crystal & symmetry & method & result \\
\hline
Th$_{6}$Mn$_{23}$ & Fm-3m & r2SCAN & interband ε2 (3 eV) 12; interband ε2 (5 eV) 8.5 \\
SrSi(PO$_{4}$)$_{2}$ & C2/m & r²SCAN+SOC & valence spin splitting 0.00 meV; valence spin splitting coefficient α 0.00 eV Å; conduction spin splitting 0.00 meV; conduction spin splitting coefficient α 0.00 eV Å \\
Y2CoGe2 & C2/m & r2SCAN & nearest neighbours (Co–Ge) 2.38 Å; nearest neighbours (Y–Ge) 2.92 Å \\
Ba$_{2}$CuAlF$_{9}$ & P2$_{1}$ & r2SCAN & site moments (Cu) 0.77 μB \\
YScCTe & P-6m2 & r2SCAN & width of hyperbolic range 0.00 eV; mean interband ε2 from 800 to 2500 nm 5.4 \\
Ca$_{2}$PdZn$_{3}$Ge$_{4}$ & P-4m2 & r2SCAN & interband ε2 (0.5 eV) 65; interband ε2 (0.75 eV) 32; interband ε2 (1 eV) 34; interband ε2 (1.25 eV) 23; interband ε2 (1.5 eV) 12; interband ε2 (2 eV) 14 \\
CaAu$_{6}$In & Amm2 & r2SCAN & absorption of a small sphere in water (400 to 700 nm) 28 μm²/μm³; absorption of a small sphere in water (700 to 1350 nm) 2.1 μm²/μm³ \\
Ca$_{2}$NiCu$_{3}$Sn$_{4}$ & P-4m2 & r2SCAN & colour CIELAB (L*) 75; colour CIELAB (a*) 12; colour CIELAB (b*) 1; colour CIELAB (C*) 12 \\
In2GeTe6 & C2/c & r²SCAN+rVV10 & field gradient Vzz (In) 11.5 ×10²¹ V/m²; field gradient's asymmetry (In) 0.66; quadrupole coupling size (In) 214 MHz; highest NQR line (In) 34.4 MHz; field gradient Vzz (Ge) -3.71 ×10²¹ V/m²; field gradient's asymmetry (Ge) 0.29 \\
Nb$_{4}$P$_{2}$S$_{21}$ & C2 & r²SCAN+rVV10 & mean electron mass 5.10 electron masses \\
Cs$_{2}$PbBr$_{3}$Cl & Immm & r²SCAN+rVV10 & mean electron mass 0.27 electron masses \\
C$_{8}$H$_{10}$FeN$_{4}$O$_{6}$S$_{2}$ & P-1 & r²SCAN+rVV10 & gap slope with pressure -21.3 meV/GPa; calculated gap slope with log volume 0.62 eV; calculated least direct gap slope with log volume 0.57 eV; log moment slope with log volume -0.01; hydrostatic bulk modulus 29.0 GPa \\